Simulation summary

1. Y2C3N6 [C2/m], -3% biaxial strain in the (001) plane: DFT-PBEsol strain energy 12.52 meV/atom, mean in-plane stress (negative in compression) -5.628 GPa
2. BeS [P-3m1], -1% biaxial strain in the (0001) plane: SevenNet-0+D3(BJ) (machine-learned potential) strain energy 2.042 meV/atom, mean in-plane stress (negative in compression) -2.076 GPa
3. Zn2SeTe [R3m], +3% biaxial strain in the (0001) plane: DFT-PBEsol strain energy 13.51 meV/atom, mean in-plane stress (negative in compression) 3.081 GPa
4. AlB2N2P [I-4m2], +3% uniaxial strain along [110], other dimensions held: PET-OMAD-S+D3(BJ) (machine-learned potential) strain energy 9.128 meV/atom, σ (uniaxial, tension positive) 10.20 GPa
5. Ba2ScO3F [P4/nmm], -2.4% uniaxial strain along [001]: r²SCAN+SOC strain energy 3.342 meV/atom, σ (uniaxial, tension positive) -2.755 GPa
6. Sr2TeBr2 [R-3m], +2.25% uniaxial strain along [0001]: r²SCAN+D3(BJ) strain energy 0.848 meV/atom, σ (uniaxial, tension positive) 0.317 GPa
7. K2SrSnS4 [I-42m], -4.5% biaxial strain in the (001) plane, other dimensions held: r²SCAN+D3(BJ) strain energy 23.64 meV/atom, mean in-plane stress (negative in compression) -3.632 GPa
8. ScAlO3 [P21/m], -3% biaxial strain in the (100) plane: DFT (LDA) strain energy 16.81 meV/atom, mean in-plane stress (negative in compression) -7.954 GPa
9. chalcopyrite MgGeP2, -1% biaxial strain in the (100) plane: DFT-r2SCAN strain energy 1.469 meV/atom, mean in-plane stress (negative in compression) -1.078 GPa
10. Zr2SnS2Se4 [P3m1], -1.2% uniaxial strain along [11-20]: rVV10 strain energy 1.177 meV/atom, σ (uniaxial, tension positive) -1.253 GPa
11. GaAl2N3 [Immm], -1.6% uniaxial strain along [010]: DFT-r2SCAN strain energy 2.409 meV/atom, σ (uniaxial, tension positive) -5.566 GPa
12. hexagonal HgO, +3% biaxial strain in the (11-20) plane: BLYP+D3(BJ) strain energy 5.882 meV/atom, mean in-plane stress (negative in compression) 1.765 GPa